SnHf2SiO8 (No. 35), keeping the Hf2SnTiO8 lattice by DFT-r2SCAN (remark: without LO-TO splitting) → highest zone-center phonon 753 cm⁻¹
Cu2CdGeSSe3 (Cm) by BEEF-vdW (remark: without LO-TO splitting) → highest zone-center phonon 308 cm⁻¹